Task: estimate the r²SCAN+rVV10 result for H₂Li₂Pd [I4/mmm, #139].
Answer: ΔHf -0.5 eV atom⁻¹

Task: estimate the r2SCAN meta-GGA result for HoPt₄ [Cmmm, #65].
Answer: r2SCAN electron-phonon resistivity at 300 K in the lowest-resistivity direction 19.86 μΩ-cm, ratio of the largest to the smallest principal resistivity calculated with r2SCAN 2.20, phonon-limited resistivity at 77 K from the Ziman formula (r2SCAN) 5.03 μΩ-cm, temperature coefficient of the phonon-limited resistivity at 300 K in r2SCAN 0.346 % per K, r2SCAN Drude scattering time τ at 300 K 14.7 fs and ħω_p (r²SCAN) 3.65 eV

Q: What does r2SCAN meta-GGA give for K2HgSiTe4 [I-42m]?
A: The volume per atom is 34 Å3/atom.

Task: estimate the r2SCAN meta-GGA result for CuSi₂Zr [P4/nmm, #129] (spin-orbit: if heavy).
Answer: electrical resistivity of a square nanowire 8 nm wide at 300 K (r2SCAN, with any SOC correction) 36.6 μΩ-cm